DFT results

DFT-PBE gives zirconium chromium nitride (ZrCr3N4) (space group Cmmm, orthorhombic) a largest on-site spin moment of 2.679 μ_B.
DFT-r2SCAN predicts that cadmium cobalt fluoride (CdCoF4) (space group P4/mmm, tetragonal) has a largest on-site spin moment of 2.761 μ_B.